First-principles data

At the r²SCAN+rVV10 level, I41/amd TiO₂ (anatase) as a freestanding (101) slab 6 cation layers thick (2×1 cell, bare, doped with 1 Y for Ti and 1 interstitial H per 39 Å² cell, dopants in the middle layers) (remark: not checked against measurements) shows a solution energy (taking up bixbyite Y2O3 and H2O and giving off rutile TiO2) of 0.583 eV per Y and a magnitude of the change on doping in the vacuum-level step of 0.14 eV.
According to PBEsol on r²SCAN+rVV10 geometries, a free-standing (111) film of 6 cation layers cut from polar orthorhombic (Pca21) Hf0.5Zr0.5O2 (polar axis c, Hf and Zr in alternate planes, with 1 × (OH⁻ added on the positive face and H⁺ added on the negative face), doped with 2 Y for Hf and 1 O vacancy per 45 Å² cell, dopants in the outermost cation layer at the polarization's positive face) (remark: not checked against measurements; includes a lasting rearrangement of the host) has a solution energy (taking up bixbyite Y2O3 and giving off monoclinic HfO2) of -0.809 eV per Y.
At the r²SCAN on r²SCAN+rVV10 geometries level, a slab model of the orthorhombic Pca21 ZrO₂ (100) surface (free-standing, 6 cation layers) (polar axis c, 1×2 cell, bare, doped with 1 Y for Zr and 1 interstitial H per 51 Å² cell, dopants in the second cation layer) (remark: not checked against measurements; the doped film is only metastable; includes a move of the H to the surface) shows a solution energy (taking up bixbyite Y2O3 and H2O and giving off monoclinic ZrO2) of -0.762 eV per Y and a change on doping in the vacuum-level step (face near the dopants minus far face) of -1.39 eV.
According to one-shot HSE06 on r²SCAN+rVV10 orbitals and geometries, a free-standing (-111) film of 6 cation layers cut from monoclinic (P21/c) HfO2 (2×1 cell, bare, doped with 2 Y for Hf and 1 O vacancy per 87 Å² cell, dopants in the middle layers) (remark: not checked against measurements) has a solution energy (taking up bixbyite Y2O3 and giving off monoclinic HfO2) of 0.773 eV per Y.
According to one-shot HSE06 on r²SCAN+rVV10 orbitals and geometries, a (10-10) slab in vacuum with 6 cation layers cleaved from bulk wurtzite AlN (space group P6_3mc) (3×2 cell, bare, doped with 1 Y for Al per 92 Å² cell, dopants in the middle layers) (remark: not checked against measurements) has a solution energy (taking up rock-salt YN and giving off wurtzite AlN) of 2.087 eV per Y.